HSE06 predicts that a boron atom occupying an oxygen lattice site in α-Al2O3 (remark: further charges may be stable) has a (+3/+2) defect level above the top of the valence band of 3.50 eV, a (+3/+2) defect level below the bottom of the conduction band of 4.59 eV, a (+2/+1) defect level above the top of the valence band of 4.28 eV, a (+2/+1) defect level below the bottom of the conduction band of 3.82 eV, a (+1/0) defect level above the top of the valence band of 4.79 eV and a (+1/0) defect level below the bottom of the conduction band of 3.30 eV.
r2SCAN predicts that a (11-20)-oriented surface of AuKF6 [#166] (2 F termination above KAuF2) has a mean tensile surface stress (τ11 + τ22)/2 of 0.2 N/m.
r²SCAN+rVV10 gives AgZnInTe3 [Cm] an energy above the convex hull of 14 meV/atom, a crystal binding energy relative to isolated atoms of 2.88 eV atom⁻¹, a density ρ of 5.88 g/cm^3 and a formation energy with SOC of -0.374 eV atom⁻¹.
r2SCAN predicts that a (10-10)-oriented surface of 6H-perovskite Ru2ZnBa3O9 (half a plane of Ba2Zn2 termination above O) has an ESS − EV (filled surface states) of 0.48 eV and a mean tensile surface stress (τ11 + τ22)/2 of 0.1 N/m.
r2SCAN predicts that a (0001)-oriented surface of Ti3O [#149] (3 Ti termination above 3 Ti) has a work function Φ of 4.57 eV.
r²SCAN+rVV10 with HSE06 band edges predicts that a magnesium atom occupying a gallium lattice site in AlGaBaTe4 [#125] (remark: further charges may be stable) has a (0/−1) defect level above the top of the valence band of 0.38 eV and a (0/−1) defect level below the bottom of the conduction band of 1.29 eV.
r²SCAN with HSE06 band edges predicts that a lithium atom occupying a copper lattice site in chalcopyrite-type CuPN2 (equilibrated with the crystal's decomposition phases) has a defect formation energy with EF halfway between the VBM and CBM of 0.07 eV.
r²SCAN with HSE06 band edges gives an oxygen interstitial in zircon-type YPO4 a (+1/0) defect level above the top of the valence band of 1.07 eV, a (+1/0) defect level below the bottom of the conduction band of 6.75 eV, a (0/−1) defect level above the top of the valence band of 3.75 eV, a (0/−1) defect level below the bottom of the conduction band of 4.08 eV, a (−1/−2) defect level above the top of the valence band of 4.72 eV and a (−1/−2) defect level below the bottom of the conduction band of 3.11 eV.
HSE06 gives the phosphorus-calcium pair (P_N–Ca_Ga) in hexagonal GaN (remark: Ca_Ga–P_N can rearrange into a lower defect) a binding energy of the complex for EF = Ev + Eg/2 (positive = bound) of -0.50 eV, a binding energy of the complex for n-type limit, EF = Ec (positive = bound) of -0.50 eV and a binding energy of the complex for neutral defects (positive = bound) of 0.12 eV.
r2SCAN predicts that CrTa2O6 [P42/mnm] has an energy above the convex hull of 16 meV/atom, a crystal binding energy relative to isolated atoms of 6.90 eV atom⁻¹, a density ρ of 8.44 g/cm^3 and a formation energy with SOC of -2.843 eV atom⁻¹.
r²SCAN+U predicts that a (10-14)-oriented surface of Mn2Y3Sb3O14 [#166] (half a plane of O termination above 2 O and YMn2Sb and, on the other side, half a plane of O termination above 3 O) has a mean surface excess energy per unit area of 1.40 J/m², a depth of empty surface states below the conduction band minimum of 1.08 eV and a mean tensile surface stress averaged over in-plane directions of 1.5 N/m.
r²SCAN+rVV10 gives Zr2AsTe2 [#166] an average volume per atom of 26.2 Å³ per atom.